DFT results

According to transition-state theory on r²SCAN+rVV10, the reaction H* + H* → H2(g) (recombinative desorption) at the two atoms of one dimer (Si-H and Si-H) on hydrogen-terminated Si(001)-2×1 surface, in-plane strain −3.0% (positive = tensile) (2.22 nm² cell) (remark: this method missed its lab check on barriers) has a decadic logarithm of the kinetic constant for passing over the barrier, k in s⁻¹, at 400 °C of -6.2, a decadic logarithm of the kinetic constant for passing over the barrier, k in s⁻¹, at 600 °C of -1.7, a decadic logarithm of the kinetic constant for passing over the barrier, k in s⁻¹, at 800 °C of 1.1 and a decadic logarithm of the kinetic constant for passing over the barrier, k in s⁻¹, at 1000 °C of 3.1. At the transition-state theory on r²SCAN+rVV10 level, WCl5 adsorbed on a full inhibitor layer of aniline (bound by aniline → C6H6N* + ½ H2; 4.5 per nm²) on bare (100) face of TiN (1.78 nm² cell) (remark: not checked against measurements; its electronic state is in doubt; the adsorbed precursor is ionized, so this holds only at about one per cell; with estimated vibrations) shows an Arrhenius E_des for intact molecular desorption at 400 °C of 0.67 eV, a log10(A_des / s⁻¹) for molecular desorption at 400 °C of 17.0, a log10 of the molecular desorption rate constant in s⁻¹ at 250 °C of 10.4, a log10 of the molecular desorption rate constant in s⁻¹ at 400 °C of 11.9 and a log10 of the molecular desorption rate constant in s⁻¹ at 550 °C of 12.8.